First-principles data

Al1 N2 Y1 [#10] was studied in r2SCAN-L, where its CBM effective mass equals 0.36 m_0.
Within HISS, Br2 I1 Li1 [#194] is found to have a CBM effective mass of 0.36 m_0.
Within DFT (r2SCAN), Rb2SeO2F4 [I4/mmm] is found to have a CBM effective mass of 1.02 m_0.
Within MS1, Rb2CuAuC4 [Pmmm] is found to have a CBM effective mass of 0.43 m_0.
Within vdW-DF2, Al1 Na1 S2 [#166] is found to have a CBM effective mass of 0.20 m_0.
Within TPSS, Ba2HFCl2 [P-4m2] is found to have a CBM effective mass of 0.59 m_0.
Within DFT (PBEsol), MgGeAs₂ (magnesium germanium arsenide) [#33] is found to have a CBM effective mass of 0.08 m_0.
Ba4 Ge1 O12 Si3 [#1] was studied in DFT (r2SCAN), where its CBM effective mass equals 0.48 m_0.
Within hybrid DFT (HSE06), Pb3 Se4 Zn1 [#38] is found to have a CBM effective mass of 0.22 m_0.
Within DFT (PBEsol), As2 Li4 Zn1 [#166] is found to have a CBM effective mass of 0.46 m_0.
Within optB88-vdW, In1 S1 Sb3 Se3 Te2 [#8] is found to have a CBM effective mass of 0.26 m_0.
Within MS2, Au1 Ga1 Hf1 [#216] is found to have a CBM effective mass of 0.36 m_0.
Cu3Au3As2 [Fmmm] was studied in DFT (LDA), where its CBM effective mass equals 0.11 m_0.
Ag2 As1 Ba1 P1 Sr1 [#44] was studied in HISS, where its CBM effective mass equals 0.10 m_0.
Within r2SCAN+rVV10, Sn3PtS3Se5 [P3m1] is found to have a CBM effective mass of 0.49 m_0.
Within r2SCAN+SOC, Al1 B1 Cu2 Se4 [#82] is found to have a CBM effective mass of 0.16 m_0.
Within GAM, Ca1 Cl1 O6 Tl1 [#149] is found to have a CBM effective mass of 0.41 m_0.
Within AK13, Ag2 Au1 F6 Li3 [#12] is found to have a CBM effective mass of 1.69 m_0.
Within r2SCAN+D3(BJ), CaAgSCl [R-3m] is found to have a CBM effective mass of 0.50 m_0.
Ag2 Ca1 S4 Sn1 [#121] was studied in DFT (r2SCAN), where its CBM effective mass equals 0.26 m_0.
Within DFT (PBEsol), Mg2InNbO6 [R3] is found to have a CBM effective mass of 1.12 m_0.
Within DFT (r2SCAN), Cd3 S2 Se4 Zn3 [#156] is found to have a CBM effective mass of 0.13 m_0.
Al1 S6 Sb2 Sc1 [#160] was studied in MS1 (remark: doubtful), where its CBM effective mass equals 0.64 m_0.
In1 Mg2 O6 Sb1 [#146] was studied in DFT (LDA), where its CBM effective mass equals 0.32 m_0.
In1 Li2 Se4 Y1 [#10] was studied in DFT (r2SCAN), where its CBM effective mass equals 0.40 m_0.
Within rVV10, I2 O2 Pb2 Sr1 [#12] is found to have a CBM effective mass of 0.43 m_0.
CaS₂ (calcium disulfide) [#15] was studied in r2SCAN+D3(BJ)-ATM (remark: doubtful), where its CBM effective mass equals 0.32 m_0.
Within DFT (r2SCAN), CsTlTe [P3m1] is found to have a CBM effective mass of 0.86 m_0.
Cd3 Mg1 S3 Se1 [#160] was studied in DFT (r2SCAN), where its CBM effective mass equals 0.18 m_0.
Within HLE16, ordered KSe₀.₇₅S₀.₂₅ [#156] is found to have a CBM effective mass of 0.93 m_0.
Within HLE17, As4 S7 [#2] is found to have a CBM effective mass of 0.52 m_0.
I4 K2 Sr1 [#12] was studied in SCAN (remark: doubtful), where its CBM effective mass equals 0.38 m_0.